We ran r2SCAN on green phase BaTm2CuO5 (remark: 4f levels left out; 4f moments left out) and found that its bandgap pressure coefficient α_P is 1.2 meV/GPa, its calculated hydrostatic deformation potential of the gap (dE_g/dlnV) is -0.16 eV, its calculated slope of the minimum direct gap vs. ln(V/V_0) is -0.14 eV, its log-log slope of magnetic moment versus volume is 0.05 and its inverse volume compressibility is 141 GPa.
When KAlH4P4O14 (space group P-1, triclinic) is calculated with r2SCAN+rVV10, the bandgap pressure coefficient α_P is 81.2 meV/GPa, the calculated hydrostatic deformation potential of the gap (dE_g/dlnV) is -3.17 eV, the calculated slope of the minimum direct gap vs. ln(V/V_0) is -3.64 eV and the inverse volume compressibility is 39.0 GPa.